Calculations on Nb on Sc's site in cubic Sc2O3 (Ia-3) (on the 8a site with 6 O neighbours at a mean 2.12 Å) with DFT-r2SCAN yield a distance from the Nb atom to its nearest neighbour, O (charge -2) of 2.18 Å and a displacement of the Nb atom from the lattice site (charge -2) of 0.32 Å.
Calculations on an O atom (bonded to 1 In and 2 Ga; 2.18 Å from the defect) at an O vacancy holding one H (charge +1; as H on metal; the missing O was bonded to 1 In, 1 Ga and 2 Zn; nearest metals Ga at 1.9 Å, Zn at 2.3 Å, In at 2.5 Å, Zn at 2.6 Å and Ga at 3.2 Å) in amorphous In-Ga-Zn-O (In:Ga:Zn = 3:2:1) with DFT-r2SCAN (remark: such values missed their lab check; a learned potential made the glass; includes a lasting rearrangement of the glass) yield a quadrupole coupling C_Q of ¹⁷O of -5.74 MHz and a field-gradient asymmetry η of 0.82.
With rev-vdW-DF2, we obtain for adsorbed Ni(CH<sub>2</sub>CHCH<sub>2</sub>) on the Ni-terminated δ-phase Ni<sub>2</sub>Si(100) slab (lattice parameters b < a < c) with a preadsorbed SiCl coverage of 8.6 nm⁻² (simulation cell of 1.05 nm² in the surface plane) (remark: the layer rearranges into a lower form than its reference) a net Bader charge on the adsorbate of 0.63 e, a work function change on adsorption of -1.46 eV and a highest harmonic wavenumber of the adsorbate of 3119 cm-1.
With DFT-HSE06, we obtain for C on Si's site with added H near the interface of nitrided SiO2 on the polar faces of 4H-SiC (interface 1, nitrided SiO<sub>2</sub> against the Si face ((0001)) of 4H-SiC, 0.7 Å into the 4H-SiC) (remark: one site in one model; one charge is only metastable; the passivant doesn't stay bonded at the defect; its depth differs with its charge; this method missed its lab check) a transition level above valence band of 4H-SiC (+3/+2) of -0.68 eV, a transition level above valence band of 4H-SiC (+3/+1) of -0.83 eV and a transition level above valence band of 4H-SiC (+2/+1) of -0.98 eV.
Calculations on the etch step *La + *OH + HF(g) → *La-F + H2O(g) (HF turning OH into H2O; once the site has reacted with 1 HF) on bare (0001) face of hexagonal-phase La<sub>2</sub>O<sub>3</sub> (periodic slab with a lateral area of 1.20 nm²) with rev-vdW-DF2//r²SCAN+rVV10 (remark: not checked against measurements; a barrierless path may exist; a higher saddle may lie on the way; no saddle was found) yield an activation barrier (from the start of the path) of 0.74 eV.
With LAK with a full core hole on r²SCAN geometries, we obtain for an O atom (neighbours Ga at 1.87 Å (which has 4 O), Ga at 1.91 Å (4 O), Zn at 2.02 Å (4 O)) in amorphous oxide of Ga and Zn in the atomic ratio 2:1 (melt-quench model no. 8, without defects, 1 eV smearing, energy calibration from the experimental ZnO peak position) (remark: such values missed their lab check; a learned potential made the glass) an onset of the O K-edge absorption (where the cross-section reaches 0.25 Mb) of 532.21 eV, a centroid of the O K-edge absorption (over 528 to 548 eV) of 538.42 eV and a peak energy of the O K-edge absorption (the only peak) of 533.9 eV.
With DFT-HSE06, we obtain for Cd on Ga's site next to Mn on Ga's site in wurtzite GaN (P63mc) (charge -1, spin 2, about Cs symmetry, nucleus: Ga with 4 N at 1.92 to 1.96 Å, 3.2 Å from the atom with the most spin, mean of 2 alike) (remark: the isotropic part lacks core polarization) an isotropic ⁶⁹Ga hyperfine coupling a of 12.8 MHz and an axial ⁶⁹Ga hyperfine coupling b (A∥ = a + 2b) of 0.90 MHz.
Calculations on an In atom (bonded to 5 O; to 6 O without the defect; 2.59 Å from the defect) at an O vacancy (charge 0; the missing O was bonded to 2 In, 1 Ga and 1 Zn; nearest metals Zn at 1.7 Å, Ga at 2.0 Å, In at 2.4 Å, In at 2.6 Å and Ga at 3.2 Å) in amorphous In-Ga-Zn oxide (In:Ga:Zn = 4:1:1) with DFT-r2SCAN (remark: not checked against measurements; a learned potential made the glass; with the core hole its sign may differ) yield an initial-state In 1s binding-energy shift (relative to its element's mean in the defect-free film) of 0.17 eV and an initial-state In 1s binding-energy shift (relative to the same atom without the defect) of 0.04 eV.